{"compound": "monoclinic Cu2B2S2TeSe", "space_group": "C2, monoclinic", "method": "DFT (PBEsol)", "remark": "doubtful: two programs disagree under PBEsol", "CBM effective mass [mₑ]": 0.42}
{"compound": "Ba3CaO4", "space_group": "Pm-3m", "method": "hybrid DFT (HSE06)", "remark": "doubtful: two programs disagree under PBEsol", "CBM effective mass [mₑ]": 0.51}
{"compound": "triclinic ZrSnGeSiO8", "space_group": "P1, triclinic", "method": "DFT (PBEsol)", "CBM effective mass [mₑ]": 0.89}
{"compound": "monoclinic B5As3Sb2", "space_group": "C2, monoclinic", "method": "DFT (r2SCAN)", "CBM effective mass [mₑ]": 0.29}
{"compound": "In2Si2Te5S", "system": "free-standing 2D crystal", "method": "DFT (r2SCAN)", "CBM effective mass [mₑ]": 0.37}
{"compound": "rhombohedral RbAgF2", "space_group": "R-3m, rhombohedral", "method": "hybrid DFT (HSE06)", "CBM effective mass [mₑ]": 0.97}
{"compound": "monoclinic In3AlGaPAs4", "space_group": "C2, monoclinic", "method": "DFT (PBEsol)", "remark": "doubtful: the gap is so narrow that the bands may be inverted", "CBM effective mass [mₑ]": 0.03}
{"compound": "Ag2Al2Se3S", "space_group": "C2", "method": "DFT (PBEsol)", "CBM effective mass [mₑ]": 0.15}